Calculated properties

[harmonic transition-state theory on rev-vdW-DF2] reaction Ru(hfac)2(CO)2* → Ru(hfac)2(CO)* + CO* on Ru(0001) precovered with 23.9 B per nm², 1.59 nm² cell, hfac: hexafluoroacetylacetonate (remark: this method missed its lab check on clean surfaces' barriers; the barrier may be too high, as the path starts above the reactants' lowest state; the search may have missed a lower arrangement of the layer; may be too fast, as any rise to the separated fragments isn't counted): log10 of the forward rate constant in s⁻¹ (200 °C) = -3.3, log10 of the forward rate constant in s⁻¹ (300 °C) = -0.4, log10 of the forward rate constant in s⁻¹ (400 °C) = 1.6, log10 of the reaction probability per collision from the gas (300 °C) = -10.4
[harmonic transition-state theory on r2SCAN+rVV10//rev-vdW-DF2] *HCHO → *CH2 + *O on CO*-precovered Mo(110), 12.5 CO* nm⁻², periodic surface cell of 1.12 square nanometres (remark: the same calculation in rev-vdW-DF2 missed its lab check on clean surfaces' barriers): log10 of the forward rate constant in s⁻¹ (200 °C) = 3.8, log10 of the forward rate constant in s⁻¹ (300 °C) = 5.5, log10 of the forward rate constant in s⁻¹ (400 °C) = 6.7, log10 of the backward rate constant in s⁻¹ (300 °C, per site at unit coverages) = -10.0
[harmonic transition-state theory on RPBE//rev-vdW-DF2] *HCHO → *HCO + *H on CO*-precovered Rh(111), 9.9 CO* nm⁻², periodic surface cell of 1.01 square nanometres (remark: the barrier may be too high, as the path starts above the reactants' lowest state; the reactant is unbound in this method, so this means little): log10 of the forward rate constant in s⁻¹ (200 °C) = 5.6, log10 of the forward rate constant in s⁻¹ (300 °C) = 6.7, log10 of the forward rate constant in s⁻¹ (400 °C) = 7.5
[harmonic transition-state theory on optB88-vdW//rev-vdW-DF2] *N2H4 → *NH2NH + *H on CH2CHCH2*-precovered Ir(111), 2.9 CH2CHCH2* nm⁻², periodic surface cell of 1.03 square nanometres (remark: the same calculation in rev-vdW-DF2 missed its lab check on clean surfaces' barriers): log10 of the forward rate constant in s⁻¹ (200 °C) = 6.1, log10 of the forward rate constant in s⁻¹ (300 °C) = 7.1, log10 of the forward rate constant in s⁻¹ (400 °C) = 7.9